Simulation summary

La2YLuO6 (P3m1) by GGA-PBE => energy of formation -3.44 eV per atom
Na2TaNbO6 (R-3), uniaxial strain ∥ [0001]: -1% by DFT-LDA => volume 11.4 Å³ per atom